{"compound": "hexagonal Nb4SiC2Sb", "space_group": "#187", "method": "PBEsol", "phonon-limited resistivity at 300 K [μΩ cm]": 27.8}
{"compound": "tetragonal Sc2HfPd", "space_group": "#123", "method": "r2SCAN", "phonon-limited resistivity at 300 K [μΩ cm]": 59.6}
{"compound": "tetragonal PdAg3", "space_group": "#139", "method": "r2SCAN", "phonon-limited resistivity at 300 K [μΩ cm]": 1.7}
{"compound": "orthorhombic CaLaSi2", "space_group": "#38", "method": "PBEsol", "phonon-limited resistivity at 300 K [μΩ cm]": 50.3}
{"compound": "orthorhombic LiCuZn2", "space_group": "#71", "method": "r2SCAN", "phonon-limited resistivity at 300 K [μΩ cm]": 4.6}
{"compound": "trigonal Hf2ZrVN4", "space_group": "#156", "method": "PBEsol", "phonon-limited resistivity at 300 K [μΩ cm]": 64.7}
{"compound": "LaZnSi", "space_group": "P63/mmc", "method": "r2SCAN", "phonon-limited resistivity at 300 K [μΩ cm]": 54.6}
{"compound": "hexagonal CaInAl", "space_group": "#189", "method": "PBEsol", "phonon-limited resistivity at 300 K [μΩ cm]": 35.0}
{"compound": "rhombohedral PdSnTe2", "space_group": "#166", "method": "PBEsol", "phonon-limited resistivity at 300 K [μΩ cm]": 15.0}
{"compound": "BaRu2GeAs", "space_group": "I4mm", "method": "r2SCAN", "phonon-limited resistivity at 300 K [μΩ cm]": 26.2}
{"compound": "Hf3TiC2Ge2", "space_group": "P3m1", "method": "r2SCAN", "phonon-limited resistivity at 300 K [μΩ cm]": 28.3}
{"compound": "AuGe2", "space_group": "C2/c", "method": "PBEsol", "phonon-limited resistivity at 300 K [μΩ cm]": 16.2}
{"compound": "Ta2AuAl", "space_group": "P4/mmm", "method": "PBEsol", "remark": "doubtful", "phonon-limited resistivity at 300 K [μΩ cm]": 19.5}
{"compound": "rhombohedral VZrCN", "space_group": "#166", "system": "on the lattice of VTiCN", "method": "PBEsol", "phonon-limited resistivity at 300 K [μΩ cm]": 53.4}
{"compound": "tetragonal Ti2LiSb3", "space_group": "#115", "system": "on the lattice of Ti2ZnSb3", "method": "r2SCAN", "phonon-limited resistivity at 300 K [μΩ cm]": 101.1}
{"compound": "trigonal Hf3TaCN3", "space_group": "#156", "method": "r2SCAN", "phonon-limited resistivity at 300 K [μΩ cm]": 50.4}